{"formula": "ordered Cd0.8Zn0.2O", "sg": "I4", "xc": "MACE-MPA-0 (machine-learned potential)", "remark": "without LO-TO splitting", "top zone-centre optical mode [cm⁻¹]": 407}